Calculated properties

Compound & Space group & Theory & Lowest zone-center optical phonon frequency (negative if imaginary) [cm^-1] \\
\hline
trigonal AuCuSb$_2$ & P$\bar{3}$m1 & PET-OMAD-S (machine-learned potential) & 73.66 \\
trigonal WAlN$_2$ & P3m1 & PBEsol & 172.4 \\
orthorhombic Ag$_2$CuSn & Pmmn & PET-MAD-S 1.6 (machine-learned potential) & 49.51 \\
monoclinic Li$_2$GaAlO$_4$ & C2/m & SevenNet-0 (machine-learned potential) & 197.7 \\